At the PBE level, Ba$_2$SnTiO$_6$ (Amm2) (+0.5% uniaxial strain along [001]) shows a conduction-band effective mass of 0.43 m_0. According to PBE, InGa$_2$AlO$_6$ (Cm) (+0.75% shear strain between [001] and [010]) has a conduction-band effective mass of 0.25 m_0. According to PBE, Bi$_2$VAsO$_8$ (I$\bar{4}$) has a conduction-band effective mass of 2.31 m_0. According to PBE, Zr$_3$HfO$_8$ (Amm2) has a conduction-band effective mass of 0.80 m_0. According to r2SCAN, ScPb$_2$TaO$_6$ (Pmm2) (-1% uniaxial strain along [100]) has a conduction-band effective mass of 0.34 m_0. At the PBEsol level, KInP2S7 (C2) (-1.5% biaxial strain in the (001) plane) shows a conduction-band effective mass of 1.14 m_0. According to PBE, SiGe (Cm) (+1.5% shear strain between [010] and [001]) (remark: doubtful) has a conduction-band effective mass of 0.27 m_0. At the LDA level, GeSiAs$_2$O (Cc) shows a conduction-band effective mass of 0.34 m_0. According to r2SCAN, hexagonal sodium antimonide (P6$_3$/mmc) has a conduction-band effective mass of 0.12 m_0. According to PBEsol, InAl$_3$N$_4$ (P3m1) has a conduction-band effective mass of 0.28 m_0. At the PBEsol level, ZnCdCu$_4$Si$_2$Se$_8$ (Pm) shows a conduction-band effective mass of 0.08 m_0. According to PBE, GaLuO$_3$ (R$\bar{3}$) has a conduction-band effective mass of 0.33 m_0.